Simulation summary

ordered PbS0.25Te0.75 (R-3m), ε_biax = -1.5% in the (0001) plane by DFT (PBEsol) → atomic volume 31 Å^3/atom
carbon disulfide (P42/mnm), ε_biax = +0.75% in the (001) plane by DFT-LDA → atomic volume 23 Å^3/atom
ordered SnTe0.25S1.75 (P3m1), ε_biax = -1.5% in the (0001) plane by MACE-MPA-0+D3(BJ) (machine-learned potential) → atomic volume 23 Å^3/atom
SnLa2BaO6 (R-3) by HSE06 hybrid DFT → atomic volume 17 Å^3/atom
PbBF5 (Pmn21) by WC → atomic volume 12 Å^3/atom
W3MoO12 (Cm) by r2SCAN meta-GGA → atomic volume 14 Å^3/atom
Ti3NiPt2 (R3m) by PET-OMat-S (machine-learned potential) → atomic volume 18 Å^3/atom
Nb2Ti (Cmcm), ε_biax = -2% in the (100) plane by SevenNet-l3i5 (machine-learned potential) → atomic volume 18 Å^3/atom